{"compound": "Pd2P2O7", "space_group": "P-31m", "method": "hybrid DFT (HSE06)", "computed Eg^dir [eV]": 3.19}
{"compound": "Ag2PbS2", "space_group": "P-3m1", "method": "hybrid DFT (HSE06)", "computed Eg^dir [eV]": 1.13, "ρ_calc [g/cc]": 7.21}
{"compound": "SnCs2As2", "space_group": "Ibam", "method": "hybrid DFT (HSE06)", "computed Eg^dir [eV]": 2.00}
{"compound": "CuLi2N", "space_group": "P-3m1", "method": "hybrid DFT (HSE06)", "computed Eg^dir [eV]": 0.96}
{"compound": "YAgO2", "space_group": "P63/mmc", "method": "hybrid DFT (HSE06)", "computed Eg^dir [eV]": 4.35}
{"compound": "Bi2CoHfO6", "space_group": "R3", "method": "r²SCAN+U", "computed Eg^dir [eV]": 3.10}
{"compound": "Li2Be(CO3)2", "space_group": "C2", "method": "PBE0", "computed Eg^dir [eV]": 8.00, "ρ_calc [g/cc]": 1.95}
{"compound": "TaBa2TlO6", "space_group": "Fm-3m", "method": "DFT (PBE)", "computed Eg^dir [eV]": 2.37}